DFT results

magnesium cadmium selenide MgCd2Se3 [P-3m1], (10-10) surface, 10.3 Å film
functional: hybrid DFT (HSE06)
E_surf: 0.7 J/m2

In2HfO5 [Cmcm], (001) surface, 5.4 Å film
functional: DFT-PBEsol
IP: 5.5 eV

intermetallic CaMn4Al8 [I4/mmm], Al_Mn^0, 26-atom cell
functional: HISS
remark: not the ground state; doubtful
average DOS within approximately ±0.4 eV of the Fermi level: 0.288 states/eV per atom

TiSn2S6, sheet
functional: DFT-PBEsol
average DOS within approximately ±0.4 eV of the Fermi level: 0.262 states/eV per atom

chalcopyrite Ga0.5Al0.5As [I-42d], (110) surface, 18.0 Å film
functional: DFT-PBEsol
conduction band minimum below the vacuum level: 4.3 eV

intermetallic Ca2In2Bi3, (001) surface slab, about 10 Å thick ({0001} on the underlying hexagonal axes)
functional: DFT-PBEsol
calculated band gap: 0.0 eV

DyNi2P2 [I4/mmm], (100) surface, 3.8 Å film
functional: DFT-PBEsol
workfunction: 3.9 eV

rocksaline MgMoN2, Mn_Mg, 25% Mn
functional: DFT (r2SCAN)
net spin magnetization integrated over the cell: 5 μ_B
largest single-site spin moment (m_max): 4.213 μ_B

ordered Zr0.5Ti0.5B2 [P6/mmm], (11-20) surface, 7.7 Å film
functional: DFT (r2SCAN)
average DOS within approximately ±0.2 eV of the Fermi level: 0.407 states/eV per atom

intermetallic Zr3PdAu2Zn3 [P-62m], Zn_i^0, 27-atom cell
functional: hybrid DFT (HSE06)
average DOS within approximately ±0.4 eV of the Fermi level: 0.494 states/eV per atom

ordered Ga0.6Al0.4P0.8Sb0.2 [Imm2], (010) surface, 7.9 Å film
functional: hybrid DFT (HSE06)
IP: 5.2 eV

gallium bismuth oxide GaBiO4 [Cmmm], (010) surface, 10.1 Å film
functional: DFT (r2SCAN)
mean NN distance: 1.999 Å
geometric slab thickness excluding atomic radii: 9.501 Å
shortest interatomic distance d_min: 1.902 Å

intermetallic Ru2Rh3Pt4 [C2/m], (100) surface, 10.9 Å film
functional: hybrid DFT (HSE06)
workfunction: 5.1 eV

L12 VPd3, Mo_Pd, 1 in 24
functional: DFT-PBEsol
energy of substitution: 0.7 eV

chalcopyrite MgGeP2, Cu_Mg, 1 in 10
functional: WC
calculated largest energy gap near the Fermi level: 1.110 eV
calculated energy separation between the highest filled and lowest empty states: 0.000 eV
measured: undoped MgGeP2 (sphalerite, F-43m): band gap = 2.0 eV

ZrPtAl [P-62m]
functional: DFT-PBEsol
E_form: -1.1 eV per atom

orthorhombic BaSi2, Cl_Si (site 1 of 3), 6.25% Cl
functional: DFT (r2SCAN)
calculated largest energy gap near the Fermi level: 0.334 eV
calculated energy separation between the highest filled and lowest empty states: 0.334 eV
measured: undoped BaSi2 (orthorhombic, BaSi2 type, Pnma): band gap = 1.3 eV (300 K, indirect; one of two listed values)

Fe2Co2PtNi [P-3m1], (10-10) surface, 3.5 Å film
functional: PBEsol+SOC
magnetization M: 1.7 μ_B/atom

intermetallic NbCo4Al5 [P4/mmm]
functional: hybrid DFT (HSE06)
average DOS within approximately ±0.2 eV of the Fermi level: 0.282 states/eV per atom

V2Rh9Al [P4/mmm], neutral Rh-on-V antisite, 48-atom cell
functional: DFT (r2SCAN)
average DOS within approximately ±0.4 eV of the Fermi level: 0.812 states/eV per atom

intermetallic Ta4Rh5, (100) surface slab, about 8 Å thick ({110} on the underlying cubic axes)
functional: MS-PBEl
calculated band gap: 0.0 eV

KCuCl2 [R-3m], (10-10) surface, 9.8 Å film
functional: DFT-PBEsol
E_surf: 0.2 J/m2

SnSi3C [R3m]
functional: hybrid DFT (HSE06)
average DOS within approximately ±0.2 eV of the Fermi level: 0.097 states/eV per atom

Hf2TiVO8 [Pmmm]
functional: rev-vdW-DF2
average DOS within approximately ±0.4 eV of the Fermi level: 0.230 states/eV per atom
near-EF spin polarization: 95.46 %
largest single-site spin moment (m_max): 1.013 μ_B